Calculated properties

At the harmonic transition-state theory on RPBE//rev-vdW-DF2 level, fluorine-assisted abstraction HCOOH* + F* → HCOO* + HF* on Ir(211) precovered with 12.8 F per nm² (supercell area of 1.09 nm²) (remark: the layer rearranges into a higher form than its reference, and a lower one may exist) shows a log10 of the forward rate constant in s⁻¹ at 200 °C, per site at unit coverages of -3.7, a log10 of the forward rate constant in s⁻¹ at 300 °C, per site at unit coverages of -0.8 and a log10 of the forward rate constant in s⁻¹ at 400 °C, per site at unit coverages of 1.3.

At the harmonic transition-state theory on RPBE//rev-vdW-DF2 level, the reaction TiCpCl3* → TiCl3* + (Cp)* on Si-terminated C54-TiSi2(111) precovered with 17.6 Ti per nm² (supercell area of 1.36 nm²) (remark: the program warned about an electronic state; an adsorbed state may be short-lived; it may split as it lands; DFT didn't follow the whole path; may be too fast, as any rise to the separated fragments isn't counted) shows a log10 of the forward rate coefficient in s⁻¹ at 200 °C of 4.2, a log10 of the forward rate coefficient in s⁻¹ at 300 °C of 5.7 and a log10 of the forward rate coefficient in s⁻¹ at 400 °C of 6.8.

According to harmonic transition-state theory on r2SCAN+rVV10//rev-vdW-DF2, silicon-assisted abstraction MoO2Br2* + Si* → MoO2Br* + SiBr* on Mo(321) precovered with 5.4 Si per nm² (supercell area of 1.11 nm²) (remark: the same calculation in rev-vdW-DF2 missed its lab check on clean surfaces' barriers; it may split as it lands; may be too fast, as any rise to the separated fragments isn't counted) has a log10 of the forward rate constant in s⁻¹ at 200 °C, per site at unit coverages of 4.6, a log10 of the forward rate constant in s⁻¹ at 300 °C, per site at unit coverages of 6.1 and a log10 of the forward rate constant in s⁻¹ at 400 °C, per site at unit coverages of 7.1.

According to harmonic transition-state theory on RPBE//rev-vdW-DF2, the reaction Hf(cyclo[CCHCHCHCH])Cp(NH)Cl* → Hf(cyclo[CCHCHCHCH])Cp(NH)* + Cl* on Hf/N-terminated HfN(100) has a log10 of the forward rate coefficient in s⁻¹ at 200 °C of 2.2, a log10 of the forward rate coefficient in s⁻¹ at 300 °C of 3.9, a log10 of the forward rate coefficient in s⁻¹ at 400 °C of 5.1 and a log10 of the reverse rate constant in s⁻¹ at 300 °C, per site at unit coverages of 0.3.

At the harmonic transition-state theory on RPBE//rev-vdW-DF2 level, the reaction Al(EtCp)I2* → Al(EtCp)I* + I* on Al-terminated Ni2Al3(10-11) (remark: an adsorbate's ring lies on the surface, and has nearly left its metal) shows a log10 of the forward rate coefficient in s⁻¹ at 200 °C of 12.0, a log10 of the forward rate coefficient in s⁻¹ at 300 °C of 12.0 and a log10 of the forward rate coefficient in s⁻¹ at 400 °C of 12.1.

According to harmonic transition-state theory on RPBE//rev-vdW-DF2, the reaction H2* → 2 H* on Rh(111) precovered with 2.5 (MeCp) per nm² (1.57 nm² cell) (remark: an adsorbed state may be short-lived; only a state on top of the layer, and a chemisorbed one may have been missed; it may split as it lands; no saddle, as the path falls straight to the products) has a log10 of the forward rate coefficient in s⁻¹ at 200 °C of 7.2, a log10 of the forward rate coefficient in s⁻¹ at 300 °C of 7.7 and a log10 of the forward rate coefficient in s⁻¹ at 400 °C of 8.1.

According to harmonic transition-state theory on r2SCAN+rVV10//rev-vdW-DF2, AlCl3(ads) → AlCl2(ads) + Cl(ads) on Al/Cu-terminated η2-CuAl(001) in the b < c < a axis setting (remark: the same calculation in rev-vdW-DF2 missed its lab check on barriers) has a log10 of the forward rate coefficient in s⁻¹ at 200 °C of 4.9, a log10 of the forward rate coefficient in s⁻¹ at 300 °C of 6.3, a log10 of the forward rate coefficient in s⁻¹ at 400 °C of 7.2, a log10 of the reverse rate constant in s⁻¹ at 300 °C, per site at unit coverages of 8.3 and a log10 γ at 300 °C, γ = reaction probability per gas-surface collision of 0.0.

At the harmonic transition-state theory on RPBE//rev-vdW-DF2 level, AlH(CH3)2I* dissociating to Al(CH3)2I* + H* on Al/Cu-terminated θ-CuAl2(101) (remark: a bond is so stretched that an adsorbate may be little more than its pieces; the barrier may be far too high, as the path may not begin at the reactant's lowest pose; the path may not begin at the reactant's pose; no saddle was found on the path) shows a log10 of the forward rate coefficient in s⁻¹ at 200 °C of 9.7, a log10 of the forward rate coefficient in s⁻¹ at 300 °C of 10.4 and a log10 of the forward rate coefficient in s⁻¹ at 400 °C of 10.9.

According to harmonic transition-state theory on r2SCAN+rVV10//rev-vdW-DF2, the dissociation of adsorbed N2H4 into adsorbed NH2NH and H on Cl-precovered Ru(0001) (5.9 Cl atoms per nm²) (supercell area of 1.02 nm²) (remark: the same calculation in rev-vdW-DF2 missed its lab check on clean surfaces' barriers) has a log10 of the forward rate coefficient in s⁻¹ at 200 °C of 2.2, a log10 of the forward rate coefficient in s⁻¹ at 300 °C of 4.2, a log10 of the forward rate coefficient in s⁻¹ at 400 °C of 5.6 and a log10 of the reverse rate constant in s⁻¹ at 300 °C, per site at unit coverages of 3.2.

At the harmonic transition-state theory on RPBE//rev-vdW-DF2 level, the reaction Al(EtCp)(CH3)* → Al(CH3)* + (EtCp)* on Al/Ru-terminated RuAl(110) (remark: an adsorbate's ring lies on the surface, and has nearly left its metal) shows a log10 of the forward rate coefficient in s⁻¹ at 200 °C of 12.2, a log10 of the forward rate coefficient in s⁻¹ at 300 °C of 12.3 and a log10 of the forward rate coefficient in s⁻¹ at 400 °C of 12.4.

At the harmonic transition-state theory on RPBE//rev-vdW-DF2 level, the reaction Ni(CH2CHCH2)(Cp)* + H* → Ni(Cp)* + CH3CHCH2* on Al/Ni-terminated NiAl(110) precovered with 10.7 H per nm² (supercell area of 0.94 nm²) (remark: the path may rise further; only an estimate, as no saddle converged; may be too fast, as any rise to the separated fragments isn't counted) shows a log10 of the forward rate constant in s⁻¹ at 200 °C, per site at unit coverages of 8.6, a log10 of the forward rate constant in s⁻¹ at 300 °C, per site at unit coverages of 9.2 and a log10 of the forward rate constant in s⁻¹ at 400 °C, per site at unit coverages of 9.6.

According to harmonic transition-state theory on rev-vdW-DF2, the reaction SiH3* → SiH2* + H* on Si-terminated HfSi(210) (axes b < c < a) (remark: this method missed its lab check on barriers) has a log10 of the forward rate coefficient in s⁻¹ at 200 °C of 11.2, a log10 of the forward rate coefficient in s⁻¹ at 300 °C of 11.6, a log10 of the forward rate coefficient in s⁻¹ at 400 °C of 11.8 and a log10 of the reverse rate constant in s⁻¹ at 300 °C, per site at unit coverages of 11.4.